Crystal, Space group, System, Functional, Remark, Result
Hf2TiPt9, No. 123, "neutral nitrogen at an interstitial site, 24-atom supercell", TM, -, mean density of states in a window of roughly ±0.4 eV centred on E_F 0.387 states/eV per atom
La2Pd4Ge3As, No. 99, "neutral arsenic on the germanium site (site 3 of 3), 30-atom supercell", r2SCAN, -, mean density of states in a window of roughly ±0.4 eV centred on E_F 0.467 states/eV per atom
Ti3B3N, Cmcm, -, PBEsol, -, mean density of states in a window of roughly ±0.4 eV centred on E_F 0.318 states/eV per atom; polycrystalline shear modulus in the Voigt-Reuss-Hill approximation 191.7 GPa; E_Hill 459.0 GPa; Poisson's ratio (Voigt–Reuss–Hill average) 0.197; polycrystalline P-wave velocity 10.21 km s⁻¹; transverse sound velocity v_t of the polycrystalline aggregate 6.271 km s⁻¹
HfRh6Ga, No. 123, "neutral oxygen at an interstitial site, 32-atom supercell", TM, -, mean density of states in a window of roughly ±0.4 eV centred on E_F 0.767 states/eV per atom
MnCo2Al, Fm-3m, "Ga substituting for Mn, 1 in 8", PBEsol, -, mean density of states in a window of roughly ±0.4 eV centred on E_F 0.689 states/eV per atom; spin polarization ratio near the Fermi energy 62.18 %; total spin magnetic moment of the cell 28.11 μB; largest atomic spin magnetic moment 2.683 μB
Hf4SeS, No. 187, "molybdenum dopant on a hafnium site (3-fold site), site fraction 1/16", HSEsol, doubtful: the cell isn't fully relaxed, mean density of states in a window of roughly ±0.4 eV centred on E_F 0.397 states/eV per atom
Zr4AlC2Sb, No. 187, -, BEEF-vdW, -, mean density of states in a window of roughly ±0.4 eV centred on E_F 0.426 states/eV per atom
NaAuGe, No. 44, "palladium dopant on a gold site, site fraction 1/8", rVV10, -, mean density of states in a window of roughly ±0.4 eV centred on E_F 0.330 states/eV per atom